Simulation summary

hydrogen-terminated silicon (110) with one Si-H bond per top-layer atom, etch step (*Si)(*SiH)2SiF + HF(g) + H2O(g) → (*SiH)2SiF2 + *SiH + H2O(g) (HF breaking the Si-Si back bond, with H2O as the proton's relay), simulation cell of 1.25 nm²; HSE06-D3(BJ)//r2SCAN+rVV10 (remark: r2SCAN+rVV10 missed its lab check on barriers; a higher saddle may lie on the way; the saddle covers only part of the step); activation barrier (from the adsorbed state): 1.59 eV; transition-state energy (relative to the separated reactants): 0.82 eV; reverse barrier (from the adsorbed products): 1.82 eV
methylated amorphous SiO2 (a model of SiOCH), with 2.8 Si-CH3 and 1.4 OH per nm², reaction C3H9Si* + H2 → C3H10Si + H* at a full inhibitor layer of hexamethyldisilazane (bound by SiMe3(NHSiMe3) + H* → SiC3H9* + SiC3H11N; 0.7 per nm²), 1.45 nm² cell; ωB97M-V//r2SCAN+rVV10 (remark: r2SCAN+rVV10 missed its lab check on layers' densities and losses; one patch of a glass that a learned potential made; the slab may have a lower form); activation barrier (from the adsorbed state): 2.76 eV; transition-state energy (relative to the separated reactants): 2.67 eV; reaction energy (from the separated reactants to the adsorbed products): 0.88 eV; reaction energy (from the separated reactants to the separated products): 1.38 eV; desorption energy of the gaseous product: 0.50 eV